indium zinc oxide (amorphous, 1 In per 3 Zn), In atom (with a share of the trapped electrons; neighbours O at 2.14, 2.17, 2.19 and 2.36 Å; nearest metal Zn at 2.94 Å; 1.86 Å from the defect) at an O vacancy (charge 0; the missing O was bonded to 1 In and 3 Zn; nearest metals Zn at 1.6 Å, Zn at 1.8 Å, In at 1.9 Å, Zn at 3.1 Å and Zn at 3.2 Å)
functional: DFT (r2SCAN)
remark: such values missed their lab check, which had only other elements; a learned potential made the glass; it may ionize in a larger cell
quadrupole coupling C_Q of ¹¹⁵In: -196 MHz
field-gradient asymmetry η: 0.23

low-density amorphous structure of InGaZnO4 at 5.24 grams per cubic centimetre, O atom (bonded to 2 In and 2 Zn; 2.82 Å from the defect) at an O vacancy (charge 0; the missing O was bonded to 1 Ga and 3 Zn; nearest metals Ga at 1.6 Å, Zn at 1.7 Å, Zn at 2.5 Å, Zn at 2.6 Å and Zn at 3.7 Å)
functional: DFT (r2SCAN)
remark: such values missed their lab check; a learned potential made the glass
quadrupole coupling C_Q of ¹⁷O: 3.51 MHz
field-gradient asymmetry η: 0.52

polar orthorhombic (Pca21) ZrO2 with Y on 6.25% of the cation sites and Nb on 6.25% of the cation sites, (001) film at 0% biaxial strain, one quasi-random Zr28Y2Nb2O64 cell
functional: DFT (r2SCAN)
remark: not checked against measurements
mean static permittivity (at fixed strain): 27.0
static permittivity normal to the film (at fixed strain): 29.2
mean optical permittivity: 5.07
static permittivity along the long axis a (at fixed strain): 22.5
static permittivity along b (at fixed strain): 29.4
static permittivity along the polar axis c (at fixed strain): 29.2

α-cristobalite SiO2(101) with 4.9 single Si-OH groups per nm², reaction O-Zr(C5H5)(NMe2)2* + H → O-Zr(C5H5)(NMe2)* + HNMe2 (ligand's removal by a hydrogen atom; following O-H* + ZrCp(NMe2)3 → O-Zr(C5H5)(NMe2)2* + HNMe2; the grafted Zr is bonded to one O of the surface), 1.63 nm² surface cell
functional: RPBE//r2SCAN+rVV10
remark: not checked against measurements
transition-state energy (relative to the separated reactants): -0.25 eV

H-terminated Ge(100)-(2×1) (one H per dimer atom), etch step (*Ge)2(*GeH)GeH + HCl(g) → (*Ge)2GeHCl + *GeH2 (HCl breaking the Ge-Ge dimer bond), 1.28 nm² surface cell
functional: r2SCAN+rVV10
zero-point correction to the activation barrier (from the adsorbed state): -0.06 eV
zero-point correction to the transition-state energy (relative to the separated reactants): -0.04 eV
zero-point correction to the adsorption energy before reaction: 0.02 eV
zero-point correction to the reaction energy (from the separated reactants to the product): 0.05 eV

clean tungsten (110) surface, reaction Hf(NMe2)4 → Hf(NMe2)3* + NMe2* (Hf(NMe2)4 = tetrakis(dimethylamido)hafnium) at a full inhibitor layer of pyridine (bound by pyridine → C5H4N* + ½ H2; 4.7 per nm²), A = 1.48 nm², P = 10 Pa
functional: transition-state theory on r2SCAN+rVV10
remark: not checked against measurements; a higher saddle may lie on the way; an unconfirmed saddle; the inhibitors move aside, over an unknown barrier; with estimated vibrations
log10 of the prefactor of the reaction from the adsorbed state in s⁻¹ (250 °C): 8.2
log10 of the rate constant of the reaction from the adsorbed state in s⁻¹ (250 °C): -20.8

Ir, V_Ir-mediated Cr_Ir diffusion, path: the lowest for long-range travel
functional: DFT (r2SCAN)
remark: a rival form or path lies close; the same calculation in PBEsol missed its lab check
lowest principal value of the saddle's elastic dipole less the ground state's orientation average (positive if it expands the crystal): -1.6 eV
middle principal value of the saddle's elastic dipole less the ground state's orientation average (positive if it expands the crystal): 5.0 eV
highest principal value of the saddle's elastic dipole less the ground state's orientation average (positive if it expands the crystal): 16.7 eV

clean copper (111) surface, HfCl4 adsorbed on a full inhibitor layer of 1,3-dimethylimidazol-2-ylidene (bound by IMe → C5H7N2* + ½ H2; 3.4 per nm²), less one molecule per cell,, 1.48 nm² supercell
functional: transition-state theory on r2SCAN+rVV10
remark: not checked against measurements; with estimated vibrations
Arrhenius activation energy of molecular desorption (250 °C): 1.26 eV
log10 of the prefactor of molecular desorption in s⁻¹ (250 °C): 16.8
log10 of the rate constant of molecular desorption in s⁻¹ (150 °C): 1.8
log10 of the rate constant of molecular desorption in s⁻¹ (250 °C): 4.7
log10 of the rate constant of molecular desorption in s⁻¹ (350 °C): 6.6

elementary step CH2CH* → CH2C* + H* on β-Mo2N(001) (Mo/N termination)
functional: rev-vdW-DF2
remark: not checked against measurements
reaction energy (each species adsorbed separately): -0.58 eV

β-Ga2O3, Sb-on-Ga substitution, octahedral Ga position, defect charge +2, N_defect = 1 x 10^20 cm^-3, carrier scattering of phonons omitted
functional: HSE06 (partly with r2SCAN force constants) + T-matrix and Boltzmann transport
remark: the same calculation in r2SCAN missed its lab check on dopants that give free carriers; the defect's scattering is probably a little low
mean phonon-defect scattering rate from the force-constant change alone (1.5 THz): 0.80 ns⁻¹
mean phonon-defect scattering rate from the force-constant change alone (2 THz): 5.4 ns⁻¹
mean phonon-defect scattering rate from the force-constant change alone (3 THz): 23 ns⁻¹
mean phonon-defect scattering rate from the force-constant change alone (4 THz): 51 ns⁻¹
mean phonon-defect scattering rate from the force-constant change alone (6 THz): 58 ns⁻¹

an isolated pair of neutral Cs and Hf atoms, lowest electronic state found, head-on collision, by centre-of-mass energy
functional: scalar-relativistic ωB97M-V
remark: not checked against measurements; lacks spin-orbit coupling, which matters here
distance of closest approach (at 1 eV): 2.519 Å
distance of closest approach (at 3 eV): 2.246 Å
distance of closest approach (at 10 eV): 1.922 Å
distance of closest approach (at 30 eV): 1.619 Å
distance of closest approach (at 100 eV): 1.290 Å

adsorbate-free Rh(111), O atom (bonded to C and Si, and to Rh of the surface; one of 3 alike) of intact adsorbed Si(OEt)4, surface concentration Γ = 1.01 nm⁻²
functional: r2SCAN on r2SCAN+rVV10 geometries
Bader charge of O (ground state): -1.37 e
range of the initial-state O 1s shifts over the like atoms (highest less lowest): 0.07 eV

the gas-phase dissociation RuBr2(CO)3 → RuBr2(CO)2 + CO
functional: B2GP-PLYP-D3(BJ)//ωB97X-D3(BJ)
remark: not checked against measurements
bond dissociation energy at 0 K: 1.42 eV

Na adsorbed on free-standing single-layer h-BN
functional: r2SCAN+rVV10
remark: the conduction band edge is a weakly bound state; such values missed their lab check
transition level below conduction band (+1/0): 2.91 eV

cubic AlRu [Pm-3m], free-standing (100) slab, 0.75 nm thick,, 5 atomic layers, Al-terminated on both sides, ordered Cl adlayer of 5.6 atoms/nm² on the top surface
functional: PBEsol on rescaled r2SCAN geometries
remark: not checked against measurements
adsorption energy per Cl atom (against ½ Cl2, negative if bound, without zero-point energy): -2.46 eV

Pd_n (n = 6) on O-precovered Ru(0001) (¼ ML O in hcp hollows, 2×2 periodicity), most stable structure located, not reacted with the substrate
functional: DFT (PBEsol)
remark: the same calculation in r2SCAN+rVV10 missed its lab check; a larger cell may hold a lower, longer shape; rests on an intact structure that is metastable against reacting with the surface
binding energy per atom against isolated adatoms (positive if bound): 0.25 eV
energy to detach one atom as an isolated adatom: 0.22 eV
energy per atom relative to the bulk metal: 0.52 eV
binding energy per atom against free atoms (positive if bound): 3.92 eV
energy to split into adsorbed clusters of 4 and 2 atoms: 0.54 eV
energy to split into adsorbed clusters of 3 and 3 atoms: 0.35 eV

the gas-phase dissociative ionization e⁻ + C2HF3 → CF2=CH + F⁺ + 2 e⁻, parent molecule: trifluoroethylene
functional: ωB97M-V//ωB97X-D3(BJ)
thermochemical threshold energy at 0 K: 22.61 eV

4H-SiC [P63mc], N interstitial, overall spin moment 1 μB when the defect charge is +2, 0 μB when it is +1
functional: HSE06 + one-dimensional multiphonon theory
remark: such values missed their lab check badly, and real capture can be far faster
direct multiphonon capture cross-section at 300 K (hole capture at charge +1): 1.3e-18 cm²
direct multiphonon capture cross-section at 150 K (hole capture at charge +1): 1.7e-19 cm²
direct multiphonon capture cross-section at 450 K (hole capture at charge +1): 3.8e-18 cm²
direct multiphonon capture coefficient at 300 K (hole capture at charge +1): 1.2e-11 cm³/s
activation energy of the capture cross-section near 300 K (hole capture at charge +1): 0.07 eV

the gas-phase dissociation LaCl2(NCO)⁻ → LaCl2⁻ + NCO
functional: ωB97M-V//ωB97X-D3(BJ)
remark: not checked against measurements
dissociation energy at 0 K: 5.43 eV

α-Al2O3 [R-3c], Mg on Al's site next to a vacancy of O, charge 0, spin 1/2, about C1 symmetry, nucleus: O with 4 Al at 1.85 to 2.00 Å, 1.96 Å from the atom with the most spin
functional: hybrid DFT (HSE06)
isotropic ¹⁷O hyperfine coupling a: -36.5 MHz
axial ¹⁷O hyperfine coupling b (A∥ = a + 2b): -5.63 MHz
quadrupole coupling eQVzz/h of ¹⁷O: 2.81 MHz
field-gradient asymmetry η: 0.64
net spin on the atom (in its Voronoi cell): 0.038 electrons
net s spin on the atom (in its PAW sphere): 0.004 electrons

the gas-phase dissociation HfMe(NMe2)2⁺ → Hf(NMe2)2⁺ + CH3
functional: ωB97M-V//ωB97X-D3(BJ)
remark: not checked against measurements
dissociation energy at 0 K: 3.24 eV

aminated monoclinic HfO2(001), with 3.8 bridging NH2 and 3.8 bridging OH per nm², etch step *Hf + *NH2 + HCl(g) + H2O(g) → *Hf-Cl + H2O(g) + NH3(g) (HCl turning NH2 into NH3, with H2O as the proton's relay), 1.06 nm² cell
functional: r2SCAN+rVV10
remark: the surface is metastable, as it has a lower form
length of the new Hf-Cl bond in the product: 2.53 Å

rutile GeO2, Y-on-Ge substitution, in the q = -1 charge state
functional: DFT (r2SCAN)
remark: rough, as an atom is too loosely held to be harmonic
stretching force constant between Y and O (the 2 nearest O): 10.9 eV/Å²
stretching force constant between Y and O (the 3rd to 6th nearest O): 9.9 eV/Å²

elementary step CH2NH2* + * → CH2* + NH2* on Ni(111)
functional: rev-vdW-DF2
remark: this method missed its lab check
activation barrier from the adsorbed reactant: 1.08 eV